Calculated properties

We ran HSE06 ΔSCF on r2SCAN+rVV10 geometries on a surface Si atom (bonded to 4 N, and to O of the adsorbate; 1.6 Å below the adsorbate-free surface's top heavy atom) beside intact adsorbed EtOH on a-Si3N4 terminated by F (4.3 nm⁻²) and NH (4.3 nm⁻²) (coverage 0.86 per nm²) (remark: its lab check passed, but had no case like this; one small patch, and a learned potential made the glass; the surface is metastable, as it has a lower form) and found that its BE(Si 2p3/2) relative to E_vac of the surface prior to adsorption (single-line experimental calibration) is 107.21 eV and its Si 2p3/2 binding energy shift relative to the substrate peak is 0.12 eV.
When a Si atom (bonded to 2 H and 2 N, and to Si and 2 Ti of the surface) of intact adsorbed SiH2(NHtBu)2 on pristine C54 TiSi2(001) (coverage 0.64 per nm²) is calculated with r2SCAN ΔSCF on r2SCAN+rVV10 geometries (remark: its lab check passed, but had no case like this; the thin slab distorts; the surface is metastable, as it has a lower form; at best metastable, as a reacted form is lower), the binding energy of the Si 2p3/2 photoemission line (zero at the Fermi level, calibrated using one measured line) is 101.30 eV, the Si 2p3/2 binding energy shift relative to the substrate peak is 2.33 eV, the initial-state component of the Si 2p3/2 binding energy shift with respect to the substrate line is 1.58 eV and the Si 2p3/2 final-state shift vs. the substrate line is 0.75 eV.
When a surface Si atom (bonded to 3 Si, and to Si of the adsorbate; 1.9 Å below the adsorbate-free surface's top heavy atom) beside reacted SiF2 (turned into ClF2Si (with Cl from the slab, on Si)) on (2×1)-reconstructed Si(100) surface with each dimer atom capped by one Cl (coverage 0.85 per nm²) is calculated with r2SCAN ΔSCF on r2SCAN+rVV10 geometries (remark: its lab check passed, but had no case like this; other products may be lower), the BE(Si 2p3/2) relative to E_vac of the surface prior to adsorption (single-line experimental calibration) is 105.03 eV, the Si 2p3/2 binding energy shift relative to the substrate peak is 0.10 eV, the initial-state component of the Si 2p3/2 binding energy shift with respect to the substrate line is -0.03 eV and the Si 2p3/2 final-state shift vs. the substrate line is 0.13 eV.
We ran HSE06 ΔSCF on r2SCAN+rVV10 geometries on a Si atom (in C7H20NSi, which has no bond to the surface; bonded to 3 C and N) of reacted SiMe3(NEt2) (turned into C7H20NSi (with H from the slab, with no bond to the surface)) on OH-terminated anatase TiO2(001) (4.7 terminal OH nm⁻²) (coverage 0.78 per nm²) (remark: its lab check passed, but had no case like this; the real surface's full reconstruction is left out; other products may be lower) and found that its BE(Si 2p3/2) relative to E_vac of the surface prior to adsorption (single-line experimental calibration) is 107.37 eV.
When a Si atom (in SiH3; bonded to 3 H, and to O of the surface) of the adsorbed product of the step O-H* + SiH3(NiPr2) → O-SiH3* + HNiPr2 on hydroxylated (-111) surface of monoclinic HfO2 (2.3 terminal OH/nm², 2.3 bridging OH/nm², 2.3 H2O/nm²) (coverage 0.76 per nm²) is calculated with PBEsol ΔSCF on r2SCAN+rVV10 geometries (remark: its lab check passed, but had no case like this; the product may have lower forms), the BE(Si 2p3/2) relative to E_vac of the surface prior to adsorption (single-line experimental calibration) is 105.99 eV.
We ran HSE06 ΔSCF on r2SCAN+rVV10 geometries on a Si atom (in Cl3Si; bonded to 3 Cl, and to As of the surface) of the adsorbed product of the step Si2Cl6 → SiCl3* + SiCl3* (SiCl3 = trichlorosilyl) on bare GaAs (110) substrate (coverage 0.74 per nm²) (remark: its lab check passed, but had no case like this; the product may have lower forms) and found that its BE(Si 2p3/2) relative to E_vac of the surface prior to adsorption (single-line experimental calibration) is 107.91 eV.
We ran r2SCAN ΔSCF on r2SCAN+rVV10 geometries on a Si atom (in Cl2HSi; bonded to H and 2 Cl, and to P of the surface) of reacted SiHCl3 (split into Cl2HSi (on P) and Cl (on In)) on bare InP (110) substrate (coverage 0.68 per nm²) (remark: its lab check passed, but had no case like this; other products may be lower) and found that its BE(Si 2p3/2) relative to E_vac of the surface prior to adsorption (single-line experimental calibration) is 107.29 eV.
When a Si atom (bonded to 3 Cl and Si) of intact adsorbed Si2Cl6 on bare Al(111) slab (coverage 0.91 per nm²) is calculated with r2SCAN ΔSCF on r2SCAN+rVV10 geometries (remark: its lab check passed, but had no case like this; partly dissociated, with a bond stretched by over 18%; at best metastable, as a reacted form is lower), the binding energy of the Si 2p3/2 photoemission line (zero at the Fermi level, calibrated using one measured line) is 102.43 eV.
We ran r2SCAN ΔSCF on r2SCAN+rVV10 geometries on a surface Si atom (bonded to Si and 2 Ge, and to C of the adsorbate; 0.7 Å below the adsorbate-free surface's top heavy atom) beside intact adsorbed CO on bare Si0.5Ge0.5(100), with buckled dimers (p(2×2)) (coverage 0.82 per nm²) (remark: one random arrangement of the alloy) and found that its BE(Si 2p3/2) relative to E_vac of the surface prior to adsorption (single-line experimental calibration) is 104.86 eV, its Si 2p3/2 binding energy shift relative to the substrate peak is 0.65 eV, its initial-state component of the Si 2p3/2 binding energy shift with respect to the substrate line is 0.39 eV and its Si 2p3/2 final-state shift vs. the substrate line is 0.26 eV.
We ran PBEsol ΔSCF on r2SCAN+rVV10 geometries on a surface Si atom (bonded to 4 O, and to C of the adsorbate; 1.4 Å below the adsorbate-free surface's top heavy atom) beside intact adsorbed MgCp2 on dried a-SiO2 with strained, exposed Si atoms and 1.4 free OH groups per nm² (coverage 0.69 per nm²) (remark: its lab check passed, but had no case like this; one small patch, and a learned potential made the glass; the surface is metastable, as it has a lower form; partly dissociated, with a bond stretched by over 18%; at best metastable, as a reacted form is lower) and found that its BE(Si 2p3/2) relative to E_vac of the surface prior to adsorption (single-line experimental calibration) is 108.55 eV and its Si 2p3/2 binding energy shift relative to the substrate peak is -0.02 eV.
We ran r2SCAN ΔSCF on r2SCAN+rVV10 geometries on a Si atom (in C4H12NSi; bonded to N and 2 C, and to 2 Ta of the surface) of reacted SiMe2(NMe2)2 (split into C4H12NSi (on Ta) and C2H6N (on Ta)) on bare θ-TaN(0001), ending in Ta (coverage 1.12 per nm²) (remark: its lab check passed, but had no case like this; the surface is metastable, as it has a lower form; other products may be lower) and found that its binding energy of the Si 2p3/2 photoemission line (zero at the Fermi level, calibrated using one measured line) is 100.20 eV.
When a surface Si atom (bonded to 4 Ni and Si, and to N of the adsorbate; 0.1 Å above the adsorbate-free surface's top heavy atom; one of 2 alike) beside intact adsorbed Hf(NMe2)4 on bare NiSi(010), in the setting Pnma, whose b is the shortest axis (coverage 0.44 per nm²) is calculated with RPBE ΔSCF on r2SCAN+rVV10 geometries (remark: its lab check passed, but had no case like this; the thin slab distorts; the surface is metastable, as it has a lower form; partly dissociated, with a bond stretched by over 18%), the binding energy of the Si 2p3/2 photoemission line (zero at the Fermi level, calibrated using one measured line) is 99.76 eV and the Si 2p3/2 binding energy shift relative to the substrate peak is 0.08 eV.
We ran RPBE ΔSCF on r2SCAN+rVV10 geometries on a Si atom (in a molecule with no bond to the surface; bonded to 3 H and N) of intact adsorbed SiH3(NiPr2) on bare Ir(111) slab (coverage 0.98 per nm²) (remark: its lab check passed, but had no case like this; at best metastable, as a reacted form is lower; the hole is probably overscreened in this small cell) and found that its binding energy of the Si 2p3/2 photoemission line (zero at the Fermi level, calibrated using one measured line) is 100.63 eV.
When a Si atom (bonded to 2 F and H, and to 3 Ru of the surface) of intact adsorbed SiF2 on (0001) surface of ruthenium with every fcc hollow occupied by one hydrogen atom (coverage 0.99 per nm²) is calculated with PBEsol ΔSCF on r2SCAN+rVV10 geometries (remark: its lab check passed, but had no case like this; a bond of the surface opens), the binding energy of the Si 2p3/2 photoemission line (zero at the Fermi level, calibrated using one measured line) is 101.15 eV.
We ran PBEsol ΔSCF on r2SCAN+rVV10 geometries on a Si atom (bonded to 2 H and 2 I, and to O of the surface) of intact adsorbed SiH2I2 on bare MgO (100) substrate (coverage 0.71 per nm²) (remark: its lab check passed, but had no case like this) and found that its BE(Si 2p3/2) relative to E_vac of the surface prior to adsorption (single-line experimental calibration) is 105.95 eV.